Calculations on PH$_3$ on α-Al$_2$O$_3$(0001) chlorinated to 5.1 terminal Cl per nm², with 5.1 bridging OH per nm² (adsorbed without dissociation, 0.73/nm²) with r²SCAN+rVV10 yield a shortest non-bonded adsorbate P to surface H distance of 2.28 Å and a largest-magnitude change in P-H bond length on adsorption (signed) of -0.013 Å.